Calculated properties

Crystal  Symmetry  System  Theory  Remark  Result
Al on Mo's site in a stack of monoclinic HfO2(010) between Mo(110) electrodes  -  at interface 1, in the electrode monolayer next to the oxide, with 10 Mo–defect and 1 O–defect bonds, 9.4×10¹³ cm⁻²  GGA-PBEsol  one site in one model; not checked against measurements  formation energy at the electrode's Fermi level (against fcc Al and bcc Mo) -0.83 eV
second intermediate in the aqueous cleavage of the Si-O bond of Si(OH)3-OGe(OH)3 (a cluster model of SiGe's oxide) by water (helped by H3PO4)  -  3 further explicit waters, etchant at 1 mol/L, associative path; at this point: adduct  ωB97M-V/SMD//B3LYP-D4  -  Wiberg bond order (WBO) of the silicon–oxygen bond to the leaving group 0.48; charge of the central Si in Knizia's intrinsic atomic orbital scheme 1.87 e; IAO charge q(O) of the leaving atom -0.93 e
elementary step AlH₃* + CoCl₂* → AlH₃Cl* + CoCl* on Al/Co-terminated CoAl(110)  -  -  harmonic transition-state theory on RPBE//rev-vdW-DF2  the program warned about an electronic state; only an estimate, as no saddle converged  common logarithm of the rate constant of the forward reaction in s⁻¹ per site, at 200 °C and unit coverages 13.0; common logarithm of the rate constant of the forward reaction in s⁻¹ per site, at 300 °C and unit coverages 13.1; common logarithm of the rate constant of the forward reaction in s⁻¹ per site, at 400 °C and unit coverages 13.1; log10 of the backward rate constant in site⁻¹ s⁻¹ at 300 °C and unit coverages 6.1
CH₃-terminated amorphous SiO₂ (4.1 Si-CH₃ nm⁻²)  -  C atom (bonded to 3 H and O; C-O 1.43 Å; one of 2 alike) of intact adsorbed Hf(OMe)4, adsorbed at a surface density of 0.69 × 10¹⁴ per cm²  r2SCAN+rVV10  one small patch, and a learned potential made the glass  bonded C–H distance 1.09 Å; Δz above the uppermost heavy atom of the adsorbate-free surface -1.6 Å
the gas-phase ion-pair formation e⁻ + Zn(OEt) → Zn⁺ + OEt⁻ + e⁻  -  -  r2SCAN-D4//ωB97X-D3(BJ)  not checked against measurements  thermochemical threshold E_th(0 K) 9.15 eV
an O vacancy in a stack of amorphous HfO2 between Ti3AlC(001) electrodes  -  7.0 Å from the electrode's outer plane at interface 1, in the amorphous HfO2, at a site bonded to 4 Hf, 7.2×10¹³ per cm²  r²SCAN  one site in one model; not checked against measurements  formation energy with E_F at the electrode Fermi level, relative to O₂ molecules 6.41 eV; gettering energy of this site's O into interior interstitial sites of the electrode (negative = favorable) 2.04 eV; scavenging energy for moving this site's O into an existing C vacancy in the electrode (negative = favourable) 0.55 eV; energy change on moving this site's O atom to the closer interface (negative if energetically favorable) 1.48 eV
Ru(Me-amd)(CO) adsorbed on Ru(10-15)  -  Me-amd: N,N'-dimethylacetamidinate  rev-vdW-DF2  this method missed its lab check  formation energy relative to Ru(s), CH₄(g), NH₃(g), H₂O(g) and H₂(g) 3.26 eV
bare anatase TiO2(101)  -  reaction Ti(hfac)4* + 4 H* (on O) → Ti vacancy holding 4 H + Ti(hfac)4(g) at a top Ti atom (originally bonded to 5 O), 1.55 nm² cell  RPBE//r2SCAN+rVV10  not checked against measurements; a state may be metastable; crowded by its periodic images  energy change on desorption of the etch product -2.35 eV
rutile GeO2  P42/mnm  Zn on Ge's site, in its lowest form at each charge  DD-r2SCAN  not checked against measurements  relaxation volume of the defect with charge -2, electron chemical potential at the VBM 7.7 Å3; relaxation volume for q = -2, E_F at the CBM -9.0 Å3; gradient of formation energy against tensile biaxial strain, (001) plane, charge -2, p-type limit (E_F at VBM) -168 meV/%; dE^f/dε under [100] uniaxial tension, charge state -2, E_F = E_V -44 meV/%
the gas-phase dissociative ionization e⁻ + ZrCl2(NMe2) → ZrCl(NMe2)⁺ + Cl + 2 e⁻  -  -  CCSD(T)//ωB97X-D3(BJ)  not checked against measurements  thermochemical threshold E_th(0 K) 11.64 eV
the gas-phase reaction BCl2(NMe2) → BHCl2 + MeN=CH2  -  -  PBE0-D3(BJ)  not checked against measurements  ΔrH(298 K) 241.9 kJ/mol; reaction entropy at 298 K and 1 bar 174 J/(mol K)
amorphous HfO2 with 6.7 OH per nm²  -  reaction O-H* + HfI4 → O-HfI3* + HI at a full inhibitor layer of aniline (bound by aniline + OH* → C6H6N* + H2O; 4.2 per nm²), less one molecule per cell,, 1.19 nm² cell  rev-vdW-DF2//r2SCAN+rVV10  not checked against measurements; one patch of a glass that a learned potential made  TS energy relative to separated reactants 0.61 eV; activation energy E_a referenced to the adsorbed state 1.16 eV; transition-state destabilization by the inhibitor (positive if raised), inhibited minus uninhibited surface at their respective best sites 2.34 eV; final-state energy with products adsorbed, relative to reactants at infinite separation -0.04 eV; overall reaction energy, separated reactants to separated products -0.69 eV
SiO₂ on Si₀.₅Ge₀.₅(001) pseudomorphic to Si  -  Si atom (bonded to 1 O at 1.64 Å, 2 Si at 2.31 to 2.33 Å and 1 Ge at 2.37 Å; 2.4 Å into the Si0.5Ge0.5 from the interface) in a stack  r2SCAN ΔSCF on HSE06 geometries  atoms' shifts narrowly missed their lab check; one small model of the interface; the alloy is an ordered stand-in; the frozen core made Si's shifts 12% too large in test molecules  E_B − ⟨E_B⟩ for Si 2p (average taken inside the Si₀.₅Ge₀.₅) 0.51 eV
amorphous In-Ga-Zn oxide (In:Ga:Zn = 1:3:6)  -  Ga atom (bonded to 4 O; 3.33 Å from the defect) at interstitial H (charge -1; as H on metal; nearest metals Zn at 1.6 Å, Zn at 1.6 Å, In at 2.7 Å, Zn at 3.1 Å and Zn at 3.2 Å)  LAK on r2SCAN geometries  such values missed their lab check; a learned potential made the glass; usually not the lowest form at this charge; includes a lasting rearrangement of the glass  ⁷¹Ga quadrupole coupling constant (C_Q) -22.2 MHz
polar o-HfO₂ co-doped on the cation sublattice with Y (3.12%) and Ta (3.12%)  -  stress-free cell, one SQS of composition Hf₃₀YTaO₆₄, uniform +P to -P reversal, polar ↔ spacer layers  HSE06 on r2SCAN+rVV10 geometries  another path to the same state is lower  theoretical E_g (at the transition state) 5.8 eV
the aqueous cleavage of the Si-C bond of Si(CH3)2(OH)-CH3 (a cluster model of a low-k organosilicate) by F⁻  -  3 further explicit waters, etchant at 1 mol/L, direct path with no adduct  ωB97M-V/SMD//B3LYP-D4  this method missed its lab check; the change with temperature is unreliable  Δ‡G at 80 °C (greatest increase from the reactants or any preceding local minimum) 181.5 kJ/mol; log10 of the per-bond transition state theory rate in s⁻¹ at 80 °C in 1 M etchant -14.0
loss of one H atom from adsorbed CH₃CH to the surface, forming CH₃C* and H*, on Si-terminated WSi₂(112) in the tetragonal phase  -  -  harmonic transition-state theory on rev-vdW-DF2  this method missed its lab check on barriers  log10 of the backward rate constant in site⁻¹ s⁻¹ at 300 °C and unit coverages 3.8
MgO  Fm-3m  Li on Mg's site  DD-RSH-CAM  a lower state may be missing; this method missed its lab check on levels  E_ZPL (electron capture, initial charge 0) 6.66 eV; lattice relaxation energy for electron capture by the 0 charge state 1.59 eV; mean phonon energy of the q → q − 1 electron-capture transition with q = 0 68 meV; lower bound on the Huang–Rhys factor S for electron capture in charge state 0 23.5; classical electron capture barrier for charge state 0 4.05 eV; vertical emission energy for radiative electron capture by the 0 state 5.07 eV
diamond cubic Si  Fd3̄m, No. 227  Oᵢ-Al_{Si} associate, charge -1, atom: Al with 1 O at 1.69 Å and 3 Si at 2.40 Å, part of the defect  HSE06 ΔSCF on r2SCAN geometries  such values missed their lab check, which had only other elements; one k-point can split like atoms by about 0.3 eV  Al 2p BE shift referenced to the aluminum-on-silicon defect with charge -1 0.08 eV
F_Se defect in a free-standing 1T-PtSe₂ monolayer  -  -  HSE  such sites, shapes and spins missed their lab check  shortest F–Pt interatomic distance at charge -1 2.02 Å; Bader partial charge on the F atom, cell charge -1 -0.69 e
interstitial H in amorphous In-Ga oxide (In:Ga = 1:5)  -  180-atom sample no. 7  HSE06 + transition-state theory with r2SCAN prefactors  a learned potential made the glass; the activation energy is too high, to judge by measurements  log10 of the defect diffusion coefficient in cm²/s at 100 °C, with the Fermi level at the CBM and trapping at charge -1 -18.7; log10 of the defect diffusion coefficient in cm²/s at 200 °C, with the Fermi level at the CBM and trapping at charge -1 -14.9; log10 of the defect diffusion coefficient in cm²/s at 300 °C, with the Fermi level at the CBM and trapping at charge -1 -12.5; log10 of the defect diffusion coefficient in cm²/s at 400 °C, with the Fermi level at the CBM and trapping at charge -1 -10.8
gaseous Ga(NH3)  -  name: amminegallium  binary-encounter-Bethe (BEB) theory on Hartree-Fock orbitals with an ωB97M-V threshold  not checked against measurements  Maxwell-averaged electron ionisation rate coefficient ⟨σv⟩ at T_e = 2 eV 4e-15 m³/s; Maxwell-averaged electron ionisation rate coefficient ⟨σv⟩ at T_e = 3 eV 1.2e-14 m³/s; Maxwell-averaged electron ionisation rate coefficient ⟨σv⟩ at T_e = 5 eV 3.6e-14 m³/s; Maxwell-averaged electron ionisation rate coefficient ⟨σv⟩ at T_e = 10 eV 9.8e-14 m³/s
gaseous TiMeF  -  name: fluoro(methyl)titanium  CCSD(T)//ωB97X-D3(BJ)  not checked against measurements; spin-contaminated  EA_vert 0.79 eV; AEA 0.82 eV; anion vertical detachment energy 0.84 eV
hcp Ru(0001) / Si-terminated fluorite CoSi2(111) junction  -  bottom → top, 16:9 surface cells, ε_max = 2.1%, close-packed rows ∥  r2SCAN + Landauer transport  this method missed its lab check on sharp joins of pure metals; an idealized interface  RA 1.51 fΩ m²; mean electron reflection probability for incidence from the lower Ru 75.1 %; mean electron reflection probability, upper CoSi₂ side 50.5 %; conductance per area from the Landauer formula 0.4152 ×10¹⁵ S/m²
hydroxyl-covered wurtzite-type ZnO(0001) bearing 5.6 bridge-bonded OH groups per square nanometer  -  C atom (in C2H5O3Zn; bonded to 3 H and C) of the adsorbed product of the step O-ZnEt* + O3 → O-Zn(OOOEt)* (earlier: ZnEt2 binds at O-H and loses Et as C2H6), adsorbed at a surface density of 0.92 × 10¹⁴ per cm²  PBEsol ΔSCF on r2SCAN+rVV10 geometries  its lab check passed, but had no case like this; the slab has an unscreened polarization field; the slab's own field lowers the top's lines by roughly 0.2 eV against the substrate's; the product may have lower forms  C 1s XPS peak position on a binding-energy scale zeroed at the adsorbate-free surface's vacuum level and calibrated with one measured line 288.44 eV
single missing O atom in a stack of amorphous HfO₂ between two TiN(001) electrodes with 5.2 further O atoms per nm²  -  in a-HfO₂, 9.7 Å from the outermost atomic plane of the electrode at interface 1, coordinated by 4 Hf, 8.6×10¹³ cm⁻²  LAK  one site in one model; only metastable here; includes a wider rearrangement of the stack; a lone defect's would differ; not checked against measurements  formation energy with E_F at the electrode Fermi level, relative to O₂ molecules 3.47 eV; E_scav of this O onto an interior N site of the electrode, that N pushed towards or into the interface (negative = favourable) 4.10 eV; energy change on moving this site's O atom to the closer interface (negative if energetically favorable) 1.67 eV
Al₇GaN₈  Cm, No. 8  Clᵢ, chemically ordered alloy  DD-RSH-CAM  a lower state may be missing; this method missed its lab check  q_max (stable charge states) 1 e; lowest stable charge state -1 e
the gas-phase dissociation ZnEt(iPr)⁻ → Zn(iPr) + C2H5⁻  -  -  ωB97M-V//ωB97X-D3(BJ)  not checked against measurements; more diffuse functions might bind the anion more; the ion is at best metastable  D(0 K) 2.55 eV
polar o-HfO₂ co-doped on the cation sublattice with Y (6.25%) and Nb (6.25%)  -  (001)-oriented film at 0% biaxial strain, single Hf₂₈Y₂Nb₂O₆₄ special quasirandom structure  GGA-PBEsol  not checked against measurements  average clamped static dielectric constant 23.6; ε_⊥ (static, normal to the film plane, fixed strain) 23.5; ε_∞ (mean) 5.23; ε_11^S (static, a = long axis) 21.0; ε_22^S (static) 26.2; static dielectric constant along the polar c axis at fixed strain 23.5
substitutionally doped 2H-MoS₂ (P63/mmc, Nb on Mo, site fraction 12.5%, N_Nb = 2.3×10²¹ cm⁻³)  -  layered bulk, neutral dopants in a periodic supercell, undoped r2SCAN+rVV10 lattice parameters, without SOC  HSE06 on r2SCAN+rVV10 geometries  this method missed its lab check  conductivity effective mass of the undoped host with the same number of holes in the rigid-band model 0.880 mₑ; rigid-band unscreened plasma energy of the pristine host at equal hole density 1.90 eV
amorphous Al2O3 with 7.2 OH per nm²  -  I atom (bonded to Ti; accepting an H bond from O; one of 3 alike) of intact adsorbed TiI4, coverage 0.90 per nm²  HSE06 ΔSCF on r2SCAN+rVV10 geometries  its lab check passed, but had no case like this; one small patch, and a learned potential made the glass; the surface is metastable, as it has a lower form; partly dissociated, with a bond stretched by over 18%; a bond of the surface opens  I 3d5/2 XPS peak position on a binding-energy scale zeroed at the adsorbate-free surface's vacuum level and calibrated with one measured line 623.93 eV
atomic O adsorbed on Al-terminated RuAl(100) precovered with 16.7 O per nm²  -  in-plane cell area 1.07 nm²  r2SCAN+rVV10//rev-vdW-DF2  the same calculation in rev-vdW-DF2 missed its lab check on clean surfaces; the surface itself rearranges; the layer rearranges into a lower form than its reference; the layer has a lower arrangement that the search missed  formation energy relative to H₂O(g) and H₂(g) -3.23 eV; weakening of adsorption relative to the clean surface (positive if weaker) -2.28 eV